Simulation summary

At the rev-vdW-DF2 level, MgZn5CdSe7 (space group Cm) shows a hole conductivity effective mass (directional harmonic mean) of 0.267 m_e.
At the PET-OMat-S (machine-learned potential) level, CaIrGe3 (space group I4mm, no. 107) shows an elastic stiffness c44 of 24.48 GPa, a ν_VRH of 0.383, a polycrystalline longitudinal sound velocity of 3.954 km s⁻¹, an isotropic aggregate V_S of 1.724 km s⁻¹ and a θ_D^el of 213.3 K.
According to optB86b-vdW, NbRh (space group P2/m, no. 10) (at 12 GPa) has a D(E) averaged from about 0.2 eV below to about 0.2 eV above E_F of 0.950 states/eV per atom.
At the SevenNet-0 (machine-learned potential) level, magnesium metaphosphate (space group P-31m, no. 162) shows a wavenumber of the lowest-lying optical phonon at the Brillouin zone centre (negative if imaginary) of 279.4 cm^-1.
According to HSE, Ag2ZnGeS3Te (space group Cm, no. 8) has a calculated band gap of 1.09 eV.
According to r²SCAN, AuNi2In (space group I-4m2) has a room-temperature resistivity of 8.5 μΩ-cm.
At the GGA-PBEsol level, InAl4AsSb4 (space group R3m, no. 160) shows a calculated band gap of 0.43 eV.
According to WC, AgGaSeTe (space group Cc, no. 9) (remark: doubtful: it includes the strain energy of another functional's geometry) has a heat of formation of -0.30 eV per atom.
According to GGA-PBEsol, TiPdPtGa (space group F-43m, no. 216) has a heat of formation of -0.76 eV per atom.
According to RPA@r2SCAN, Ba2FeH6 (space group Fm-3m) has a heat of formation of -0.51 eV per atom.
According to r²SCAN, Sn2Zn3Te5 (space group I-4m2) has a hole conductivity effective mass (directional harmonic mean) of 0.352 m_e.
According to rev-vdW-DF2, BaAg3In (space group I4mm) has a D(E) averaged from about 0.2 eV below to about 0.2 eV above E_F of 0.472 states/eV per atom.